## PdAu, thin (11-20)-oriented layer, ~8 Å thick
DFT (PBEsol) results
remark: doubtful
height between the outermost atoms: 7.045 Å

## silicon monophosphide, neutral missing phosphorus atom (site 2 of 3) in a sheet, 36 atoms per supercell
DFT (PBE) results
height between the outermost atoms: 4.814 Å
mean outward shift of the defect site's first shell of neighbours: -0.174 Å
largest shift of a host atom: 0.584 Å

## In2AsBi, selenium substituting for arsenic in a sheet, Se doping level: 25%
DFT (r2SCAN) results
height between the outermost atoms: 3.740 Å
mean distance from the doped site to its 4 nearest neighbours: 2.857 Å
change in area per atom: 4.201 %

## Hf2ZrS6, neutral S vacancy (next to 3 Hf) in a sheet, 27-atom cell
DFT (PBE) results
height between the outermost atoms: 3.113 Å
mean outward shift of the defect site's first shell of neighbours: 0.339 Å
largest shift of a host atom: 0.342 Å

## Mo3S4Se2, neutral missing molybdenum atom (next to 3 S and 3 Se) in a sheet, 27 atoms per supercell
DFT (PBEsol) results
height between the outermost atoms: 3.434 Å
mean outward shift of the defect site's first shell of neighbours: -0.059 Å
largest shift of a host atom: 0.369 Å

## lutetium dihydride, thin (111)-oriented layer, ≈14 Å thick, H → I substitution at the outermost H sites
DFT (PBE) results
height between the outermost atoms: 15.72 Å
distance from a replaced site to the nearest atom of the rest of the film: 2.976 Å

## TlGaSSe, neutral missing selenium atom in a sheet, 36 atoms per supercell
DFT (PBE) results
height between the outermost atoms: 5.293 Å
mean outward shift of the defect site's first shell of neighbours: -0.240 Å
largest shift of a host atom: 0.906 Å

## NbSSe, neutral Se vacancy in a sheet, 36-atom cell
DFT (PBEsol) results
height between the outermost atoms: 3.306 Å
mean outward shift of the defect site's first shell of neighbours: 0.258 Å
largest shift of a host atom: 0.553 Å